Q: What does rev-vdW-DF2 give for the reaction CHC* + O* → C2* + OH* on the Cu(111) surface (remark: this method missed its lab check)?
A: The activation barrier from the separately adsorbed reactants is 0.89 eV.

Task: estimate the RPBE//rev-vdW-DF2 result for the reaction RhCl(PF₃)₂* + B* → Rh(PF₃)₂* + BCl* on the Rh(211) surface (remark: a bond is so stretched that an adsorbate may be little more than its pieces; the barrier may be far too high, as the path may not begin at the reactant's lowest pose; the path may not begin at the reactant's pose).
Answer: activation barrier from the separately adsorbed reactants 1.40 eV

Q: What does optB88-vdW//rev-vdW-DF2 give for the SiH₄* + Br* -> SiH₃* + HBr* step on the Si-terminated tetragonal MoSi₂(112) slab (remark: the same calculation in rev-vdW-DF2 missed its lab check)?
A: The activation barrier from the separately adsorbed reactants is 1.43 eV.

Q: What does rev-vdW-DF2 give for the reaction TiI4* + SiH3* → TiI3* + SiH3I* on Si/Ti-terminated C54-TiSi2(131) (axes a < b < c) (remark: this method missed its lab check; the saddle has no imaginary mode on a rigid slab)?
A: The activation barrier from the separately adsorbed reactants is 1.29 eV.